Computed values

formula; space group; functional; remark; incompressibility [GPa]; experiment
Pb3SSe2; P-3m1, No. 164; PET-MAD-S 1.6 (machine-learned potential); -; 50; -
Ga3SbPAs; P3m1, No. 156; PET-OMAD-S+D3(BJ) (machine-learned potential); -; 66; -
MgCu2SnSe4; C2/m, No. 12; PET-OMAD-S (machine-learned potential); doubtful: it relaxed to a cell whose proportions differ from the given one's by over 8%; 74; -
B5P4Sb; Imm2, No. 44; PET-MAD-S 1.6 (machine-learned potential); -; 159; -
perovskite-type Sc3BIn; -; PBEsol; doubtful: differences from other cells or methods may come from unequal k-meshes, smearings or other settings; 83; -
Sn2SbBr; P-6m2, No. 187; LDA; -; 43; -
bcc wolfram; -; PBEsol; -; 323; bulk modulus 312 GPa
Hf2GaAl; Cmmm, No. 65; PET-OMAD-S (machine-learned potential); -; 119; -
LaMn2SbBi; P3m1, No. 156; MACE-MPA-0 (machine-learned potential); -; 47; -
GeTaCSn; Pmm2, No. 25; MACE-MPA-0 (machine-learned potential); doubtful: it relaxed to a cell whose proportions differ from the given one's by over 8%; 71; -
Ge5SiN8; I-4, No. 82; PBEsol; -; 203; -
Fe8Co5Ni3; P2/m, No. 10; EAM (force field); doubtful: it relaxed to a cell whose proportions differ from the given one's by over 8%; 165; -
La2ScYO6; P21/c, No. 14; r2SCAN; -; 156; -
CdCl2-type anhydrous magnesium chloride; -; PBE+D3(BJ); -; 22; -
diruthenium phosphide; P-62m, No. 189; SevenNet-l3i5 (machine-learned potential); -; 252; -
SiGe; P-3m1, No. 164; GFN1-xTB (tight binding); -; 78; -